DFT results

Q: What does SOGGA give for Pb5CdSe3S3 [P4/mmm]?
A: The C44 is 14.73 GPa, the Poisson's ratio from the Hill-averaged bulk and shear moduli is 0.288, the longitudinal wave speed cL in a polycrystal is 3.478 km/s, the polycrystalline transverse sound velocity is 1.898 km/s and the Debye temperature from elastic constants is 213.2 K.

Q: What does SevenNet-l3i5 (machine-learned potential) give for Ta2Pd2AlIn [P-4m2]?
A: The C44 is 23.94 GPa, the Poisson's ratio from the Hill-averaged bulk and shear moduli is 0.402, the longitudinal wave speed cL in a polycrystal is 4.252 km/s, the polycrystalline transverse sound velocity is 1.719 km/s and the Debye temperature from elastic constants is 216.3 K.

Q: What does PET-OMat-S (machine-learned potential) give for Ga2Al2NP3 [P3m1]?
A: The C44 is 42.89 GPa, the Poisson's ratio from the Hill-averaged bulk and shear moduli is 0.273, the Vickers hardness (empirical model) is 7.185 GPa, the longitudinal wave speed cL in a polycrystal is 6.669 km/s, the polycrystalline transverse sound velocity is 3.728 km/s and the Debye temperature from elastic constants is 469.6 K.

Q: What does PET-OMat-S (machine-learned potential) give for ZnAu [P4/mmm] (on the lattice of TaAu)?
A: The C44 is 3.98 GPa, the Poisson's ratio from the Hill-averaged bulk and shear moduli is 0.455, the longitudinal wave speed cL in a polycrystal is 2.562 km/s, the polycrystalline transverse sound velocity is 0.740 km/s and the Debye temperature from elastic constants is 96.60 K.

Task: estimate the PET-MAD-S 1.6+D3(BJ) (machine-learned potential) result for Ca3AsBrCl2 [P4/mmm].
Answer: C44 21.14 GPa, Poisson's ratio from the Hill-averaged bulk and shear moduli 0.213, longitudinal wave speed cL in a polycrystal 5.072 km/s, polycrystalline transverse sound velocity 3.062 km/s and Debye temperature from elastic constants 334.1 K

Task: estimate the SevenNet-l3i5 (machine-learned potential) result for Li2BaCrO4 [I-42m] (on the lattice of Li2SrCrO4).
Answer: C44 22.09 GPa, Poisson's ratio from the Hill-averaged bulk and shear moduli 0.363, longitudinal wave speed cL in a polycrystal 5.779 km/s, polycrystalline transverse sound velocity 2.681 km/s and Debye temperature from elastic constants 390.9 K

Q: What does SevenNet-l3i5 (machine-learned potential) give for BaLaTi2O6 [P4/mmm]?
A: The C44 is 80.67 GPa, the Poisson's ratio from the Hill-averaged bulk and shear moduli is 0.284, the longitudinal wave speed cL in a polycrystal is 6.656 km/s, the polycrystalline transverse sound velocity is 3.652 km/s and the Debye temperature from elastic constants is 518.8 K.

Task: estimate the EAM (force field) result for Ti2PtAl3 [P63/mmc] (remark: doubtful: it relaxed to a cell whose proportions differ from the given one's by over 8%).
Answer: C44 17.46 GPa, Poisson's ratio from the Hill-averaged bulk and shear moduli 0.400, longitudinal wave speed cL in a polycrystal 4.532 km/s, polycrystalline transverse sound velocity 1.853 km/s and Debye temperature from elastic constants 244.9 K

Task: estimate the MACE-MPA-0 (machine-learned potential) result for Ni8Si [I4/mmm].
Answer: C44 126.2 GPa, Poisson's ratio from the Hill-averaged bulk and shear moduli 0.323, longitudinal wave speed cL in a polycrystal 6.144 km/s, polycrystalline transverse sound velocity 3.143 km/s and Debye temperature from elastic constants 473.8 K

Q: What does SevenNet-l3i5 (machine-learned potential) give for Sr2Co4CuSb3 [P-4m2]?
A: The C44 is 27.52 GPa, the Poisson's ratio from the Hill-averaged bulk and shear moduli is 0.358, the longitudinal wave speed cL in a polycrystal is 3.852 km/s, the polycrystalline transverse sound velocity is 1.811 km/s and the Debye temperature from elastic constants is 225.4 K.

Q: What does SevenNet-0 (machine-learned potential) give for MoRh6Ga [P4/mmm]?
A: The C44 is 81.72 GPa, the Poisson's ratio from the Hill-averaged bulk and shear moduli is 0.397, the longitudinal wave speed cL in a polycrystal is 5.293 km/s, the polycrystalline transverse sound velocity is 2.186 km/s and the Debye temperature from elastic constants is 301.9 K.

Q: What does SevenNet-l3i5 (machine-learned potential) give for Li2TlNbO4 [I-42m]?
A: The C44 is 9.40 GPa and the Poisson's ratio from the Hill-averaged bulk and shear moduli is 0.357.

Task: estimate the SevenNet-0 (machine-learned potential) result for Ba2PbS3 [P-3m1].
Answer: C44 28.03 GPa, Poisson's ratio from the Hill-averaged bulk and shear moduli 0.294, longitudinal wave speed cL in a polycrystal 3.751 km/s, polycrystalline transverse sound velocity 2.027 km/s and Debye temperature from elastic constants 213.6 K

Task: estimate the PET-OMat-S (machine-learned potential) result for BaSrFe2O6 [P4/mmm].
Answer: C44 86.03 GPa, Poisson's ratio from the Hill-averaged bulk and shear moduli 0.231, longitudinal wave speed cL in a polycrystal 6.268 km/s, polycrystalline transverse sound velocity 3.708 km/s and Debye temperature from elastic constants 527.3 K

Q: What does PET-OMat-S (machine-learned potential) give for Sn3Ge2SiN8 [R3m]?
A: The C44 is 118.8 GPa, the Poisson's ratio from the Hill-averaged bulk and shear moduli is 0.214, the Vickers hardness (empirical model) is 20.15 GPa, the longitudinal wave speed cL in a polycrystal is 7.468 km/s, the polycrystalline transverse sound velocity is 4.503 km/s and the Debye temperature from elastic constants is 655.5 K.

Q: What does PBEsol give for La2FeAlO6 [P4/mmm] (remark: doubtful)?
A: The C44 is 120.8 GPa, the Poisson's ratio from the Hill-averaged bulk and shear moduli is 0.260, the longitudinal wave speed cL in a polycrystal is 7.219 km/s, the polycrystalline transverse sound velocity is 4.114 km/s and the Debye temperature from elastic constants is 617.5 K.